LDA (VWN) predicts that Ag1 Bi1 Cu1 (space group I4mm, #107) (cell parameters taken from AgCuIn) has a density of states within about 0.2 eV of the Fermi level of 0.319 states/eV per atom and a mean Fermi velocity of 10.06 10⁵ m/s.
rVV10 predicts that Mo1 S3 Ta1 Te1 (space group P3m1, #156) has a volume of 21 Å³/atom.
PET-MAD-S 1.6 (machine-learned potential) gives Mo1 Nb1 P3 Ta1 (space group Cm, #8) a bulk modulus of 175 GPa.
r²SCAN gives In5PAs3Sb (space group Imm2) a density of 5.413 g/cm³, a mean distance to the nearest neighbour of 2.649 Å, a lattice constant a of 4.364 Å, a lattice constant b of 4.365 Å, a lattice constant c of 30.65 Å and a mean distance from the In site to its 4 nearest neighbours of 2.668 Å.